DFT results

Crystal, Case, Method, Remark, Result
amorphous In-Ga-Zn-O (In:Ga:Zn = 2:1:2), "O atom (bonded to 1 In, 1 Ga and 1 Zn at 1.86 to 2.08 Å), defect-free, melt-quenched sample 5", r2SCAN, such values missed their lab check; a learned potential made the glass, C_Q(¹⁷O) 5.83 MHz; electric field gradient asymmetry parameter 0.46
amorphous InZnO_x (In/Zn = 1/5), "O atom (bonded to 1 In and 2 Zn; 3.22 Å from the defect) at an O vacancy (charge 0; the missing O was bonded to 1 In and 3 Zn; nearest metals Zn at 1.3 Å, Zn at 1.5 Å, Zn at 2.1 Å, In at 2.6 Å and In at 3.4 Å)", HSE06 on r2SCAN geometries, "such values missed their lab check; a learned potential made the glass; includes a lasting rearrangement of the glass; the sign means little, as η is near 1", C_Q(¹⁷O) -3.24 MHz
amorphous GaZnO_x (Ga/Zn = 1/5), "O atom (bonded to 3 Zn; to 4 Zn without the defect; 3.49 Å from the defect) at interstitial H (charge +1; as a hydroxyl; nearest metals Zn at 2.4 Å, Zn at 2.5 Å, Zn at 2.5 Å, Zn at 2.6 Å and Zn at 2.6 Å)", r2SCAN, such values missed their lab check; a learned potential made the glass, C_Q(¹⁷O) 4.17 MHz; electric field gradient asymmetry parameter 0.25
amorphous In-Ga-Zn-O (In:Ga:Zn = 3:1:1), "O atom (of a hydroxyl; neighbours In at 2.23 Å (which has 6 O), In at 2.24 Å (6 O), Zn at 2.34 Å (6 O); H at 0.974 Å; 0.97 Å from the defect) at interstitial H (charge +1; as a hydroxyl; nearest metals In at 2.4 Å, Zn at 2.5 Å, Zn at 2.6 Å, In at 2.6 Å and In at 2.6 Å)", HSE06 on r2SCAN geometries, such values missed their lab check; a learned potential made the glass, C_Q(¹⁷O) -5.77 MHz; electric field gradient asymmetry parameter 0.19
amorphous InGaO_x (In/Ga = 1/2), "O atom (bonded to 2 In and 1 Ga; 3.78 Å from the defect) at interstitial H (charge +1; as a hydroxyl; nearest metals Ga at 2.4 Å, In at 2.6 Å, Ga at 3.1 Å, Ga at 3.2 Å and In at 3.2 Å)", HSE06 on r2SCAN geometries, such values missed their lab check; a learned potential made the glass; includes a lasting rearrangement of the glass, C_Q(¹⁷O) 4.53 MHz
amorphous In-Ga-Zn oxide (In:Ga:Zn = 2:1:3), "O atom (bonded to 1 In, 1 Ga and 2 Zn; 3.89 Å from the defect) at an O vacancy holding two H (charge 0; as two H on metals; the missing O was bonded to 3 In and 1 Zn; nearest metals In at 2.0 Å, Zn at 2.3 Å, In at 2.5 Å, In at 2.5 Å and Zn at 2.6 Å)", r2SCAN, such values missed their lab check; a learned potential made the glass, C_Q(¹⁷O) 2.50 MHz; electric field gradient asymmetry parameter 0.22
amorphous In-Ga-Zn-O (In:Ga:Zn = 1:3:6), "O atom (bonded to 1 In, 1 Ga and 2 Zn; 3.05 Å from the defect) at an O vacancy holding two H (charge +2; as one H on metal and a hydroxyl; the missing O was bonded to 3 In and 1 Zn; nearest metals In at 2.2 Å, In at 2.4 Å, Zn at 2.5 Å, In at 3.1 Å and In at 3.2 Å)", LAK on r2SCAN geometries, such values missed their lab check; a learned potential made the glass, C_Q(¹⁷O) 2.04 MHz
amorphous Ga2O3 (a-Ga2O3), "O atom (bonded to 3 Ga; 3.04 Å from the defect) at an O vacancy with one H 2.1 Å away (charge -1; as H on metal; the missing O was bonded to 3 Ga; the metals nearest to the vacant site are Ga at 1.4 Å, Ga at 1.6 Å, Ga at 2.2 Å, Ga at 3.2 Å and Ga at 3.6 Å)", LAK on r2SCAN geometries, such values missed their lab check; a learned potential made the glass; metals trap two of the electrons, C_Q(¹⁷O) 4.43 MHz
amorphous InZnO_x (In/Zn = 5/1), "O atom (bonded to 3 In and 1 Zn; 3.14 Å from the defect) at an O vacancy with one H 4.1 Å away (charge +1; as H on metal; the missing O was bonded to 4 In; the metals nearest to the vacant site are In at 2.2 Å, In at 2.3 Å, In at 2.5 Å, In at 2.7 Å and Zn at 2.9 Å)", LAK on r2SCAN geometries, such values missed their lab check; a learned potential made the glass, C_Q(¹⁷O) 2.46 MHz
amorphous In-Ga-Zn-O (In:Ga:Zn = 1:4:1), "O atom (bonded to 1 In and 2 Ga; 3.78 Å from the defect) at an O vacancy (charge 0; the missing O was bonded to 3 Ga; nearest metals Ga at 1.5 Å, Ga at 1.6 Å, Ga at 2.6 Å, Ga at 3.5 Å and Zn at 3.5 Å)", HSE06 on r2SCAN geometries, such values missed their lab check; a learned potential made the glass, C_Q(¹⁷O) 5.32 MHz
amorphous GaZnO_x (Ga/Zn = 1/1), "O atom (bonded to 2 Ga and 1 Zn; 3.66 Å from the defect) at interstitial H (charge +1; as a hydroxyl; nearest metals Ga at 2.4 Å, Ga at 2.5 Å, Zn at 2.8 Å, Zn at 2.8 Å and Ga at 3.0 Å)", r2SCAN, such values missed their lab check; a learned potential made the glass, C_Q(¹⁷O) 5.59 MHz; electric field gradient asymmetry parameter 0.36
amorphous In-Ga-Zn-O (In:Ga:Zn = 2:3:1), "O atom (bonded to 2 In and 1 Ga; 3.01 Å from the defect) at interstitial H (charge -1; as a hydroxyl; nearest metals In at 2.6 Å, In at 2.7 Å, In at 2.7 Å, In at 2.8 Å and In at 2.9 Å)", LAK on r2SCAN geometries, "such values missed their lab check; a learned potential made the glass; it may ionize in a larger cell; metals trap two of the electrons, and in HSE06 such forms are almost never as stable as charge +1; includes a lasting rearrangement of the glass", C_Q(¹⁷O) 5.59 MHz
amorphous InZnO_x (In/Zn = 2/1), "O atom (bonded to 3 In and 1 Zn; 3.68 Å from the defect) at interstitial H (charge -1; as a hydroxyl; nearest metals Zn at 2.5 Å, Zn at 2.6 Å, Zn at 2.6 Å, In at 2.7 Å and In at 2.8 Å)", HSE06 on r2SCAN geometries, "such values missed their lab check; a learned potential made the glass; it may ionize in a larger cell; metals trap two of the electrons, and in HSE06 such forms are almost never as stable as charge +1", C_Q(¹⁷O) -2.15 MHz
amorphous In-Ga-Zn oxide (In:Ga:Zn = 10:1:1), "O atom (bonded to 3 In; 3.28 Å from the defect) at an O vacancy holding one H (charge +1; as H on metal; the missing O was bonded to 4 In; nearest metals In at 2.0 Å, In at 2.5 Å, In at 2.6 Å, In at 3.4 Å and In at 4.2 Å)", LAK on r2SCAN geometries, such values missed their lab check; a learned potential made the glass, C_Q(¹⁷O) 3.79 MHz
amorphous In-Ga oxide (In:Ga = 1:5), "O atom (bonded to 1 In and 2 Ga; 3.71 Å from the defect) at interstitial H (charge +1; as a hydroxyl; nearest metals Ga at 2.4 Å, Ga at 2.5 Å, Ga at 2.6 Å, In at 2.8 Å and Ga at 2.8 Å)", r2SCAN, such values missed their lab check; a learned potential made the glass, C_Q(¹⁷O) 4.55 MHz; electric field gradient asymmetry parameter 0.47
amorphous GaZnO_x (Ga/Zn = 2/1), "O atom (bonded to 2 Ga and 1 Zn at 1.84 to 2.10 Å) (the higher in coupling of 2 such), defect-free, melt-quenched sample 6", r2SCAN, such values missed their lab check; a learned potential made the glass, C_Q(¹⁷O) 4.40 MHz; electric field gradient asymmetry parameter 0.60